Calculated properties

EAM (force field) run on FePd3Ni3Al in P-4m2 finished: elastic constant C44 = 62.41 GPa